Calculations on Pd₂AuZn₃ (space group P4/mmm) (+1.5% equibiaxial strain in (001), other strain components zero) with DFT-r2SCAN (remark: without LO-TO splitting) yield a top zone-centre optical mode of 183 cm⁻¹.
With DFT-r2SCAN, we obtain for TiPdNiGa (space group F4̄3m) (remark: without LO-TO splitting) a top zone-centre optical mode of 229 cm⁻¹.
With PET-OMat-S (machine-learned potential), we obtain for TaWIr6 (space group P-6m2) (remark: without LO-TO splitting) a top zone-centre optical mode of 202 cm⁻¹.
With DFT-r2SCAN, we obtain for ordered CaZnS₁.₅Se₀.₅ (space group Pm) (remark: without LO-TO splitting) a top zone-centre optical mode of 316 cm⁻¹.